* ilmenite cadmium metastannate, ε_biax = +1.5% in the (11-20) plane: DFT (PBEsol) (remark: doubtful) hole mass (harmonic mean over directions) 2.713 m_e
* Y2PF3 (Cmmm, no. 65): GLLB-SC (remark: doubtful) hole mass (harmonic mean over directions) 3.199 m_e
* scandium indium nitride (Sc3In2N5) (I4/mmm, no. 139): r2SCAN meta-GGA hole mass (harmonic mean over directions) 0.544 m_e
* Ga2AlPAs2 (P3m1, no. 156), +1.5% (11-20) biaxial strain, out-of-plane dimension fixed: AM05 hole mass (harmonic mean over directions) 0.130 m_e